Simulation summary

Calculations on TcClF₃ (space group Cmm2) with r2SCAN+rVV10 yield a net magnetic moment μ of 0.00 μB per atom.
Calculations on ErH2(BH4) (space group Pmmn) with r2SCAN+rVV10 yield a mean atomic volume of 8.3 A^3/atom.
With r2SCAN meta-GGA, we obtain for La₃Y₂Si₅ (space group Pnma) (remark: the magnetic order is undecided) a maximum on-site magnetic moment of 0.14 μ_B, a μ0M of 0.05 T and a magnitude of the spin polarisation of the Fermi-level density of states of 11 %.
With r2SCAN meta-GGA, we obtain for CuBS₂ (space group P-4m2) a D_calc of 4.07 g/cm3, an E_compound − E_competing phases of 95 meV per atom and a crystal binding energy relative to isolated atoms of 4.35 eV atom⁻¹.